GGA-PBE gives ZrRu₂ in P6₃/mmc a calculated band gap of 0.00 eV. When it is measured, the band gap is 0 eV (C14, a metal, no gap).
GLLB-SC gives β-Si₃N₄ in P6₃/m a calculated band gap of 7.06 eV. Measurements on Si3N4 (amorphous) find a band gap of 5.0 eV (approximate value).
GGA-PBEsol predicts that the (100) surface of TiSiO4 in Cmmm (6.2 Å film) has a calculated band gap of 3.21 eV.
DFT-LDA predicts that a free-standing 2D crystal of ScSbSe₂Te in R3m (1L) has a calculated band gap of 0.61 eV.